Calculations on HfLa₂O₅ [Pnma] with HSE06 hybrid DFT yield a calculated E_gap of 5.30 eV.
With r2SCAN meta-GGA, we obtain for Sn₂Pd [I4/mcm] a ρ of 9.04 g/cm^3, a formation energy with respect to competing phases of 71 meV per atom, a cohesive energy of the solid of 3.81 eV atom⁻¹ and a density of states at the Fermi level of 0.41 per eV per atom.
With r2SCAN meta-GGA, we obtain for IrNi₂ [Immm] a magnetization M of 0.81 Bohr magnetons per atom.
With r2SCAN+D4, we obtain for ScGeSe3 [Cmc21] a formation energy per atom of -1.03 eV atom⁻¹.
Calculations on Mn₈BeCa₇Te₈O₄₈ [P3] with r2SCAN+U yield a calculated E_gap of 2.21 eV.
With HSEsol, we obtain for PbSr₄O₅ [I4] a formation energy per atom of -2.49 eV atom⁻¹.
With r2SCAN meta-GGA, we obtain for the (331) surface of LiAgAl6 [Fm-3m] a surface energy γ of 0.85 J/m2.
Calculations on HfTe₃O₈ [Ia3̄] (carriers: electrons) with HSE06 with spin-orbit coupling where it matters, at 300 K yield a conduction-band DOS effective mass from HSE06 of 0.90 m_0.